Sc₂RhPt (No. 225) by PBE => mean atomic volume 17 Å³/atom
β-sodium bisulfate by r2SCAN+rVV10 => calculated bandgap 6.5 eV
MnHfS₂ (No. 194) by r²SCAN => net spin moment 0.0 Bohr magnetons per atom
zinc nitrate (No. 148) by r2SCAN+rVV10 => net spin moment 0.0 Bohr magnetons per atom
ordered CuI₀.₅Cl₀.₅ (No. 115) by HSE06 => calculated bandgap 2.3 eV
Cu₃CrI₄Br₂ (No. 1) by r2SCAN+rVV10 => formation enthalpy -0.4 eV/atom
strontium lithium hydride (No. 164) by r²SCAN => mean atomic volume 11 Å³/atom
NiTeO3·H2O (Ama2) by r2SCAN+U => largest atomic magnetic moment 1.71 μ_B, spontaneous magnetization 0.00 T, energy of the lowest non-ferromagnetic order relative to the ferromagnetic state -11 meV per magnetic atom
NaFeO₃ (No. 227) by PBE => formation enthalpy -1.2 eV/atom
B20 iron monosilicide by r2SCAN+rVV10 => net spin moment 0.5 Bohr magnetons per atom [observed: FeSi (phase not stated): saturation moment per atom 0.1 μB (5 K, disordered alloy, per Fe atom, magnetisation measurements)]
Li₂H₄S₃ (No. 5) by HSE06 => calculated bandgap 4.6 eV
CeCoIn5 (P4/mmm) by PBEsol => common logarithm of the Kondo scale T_K in K 1.8, Kondo-model probability of an empty cerium 4f shell 3 %, 4f hybridization strength averaged over the 3 eV below the Fermi level 71 meV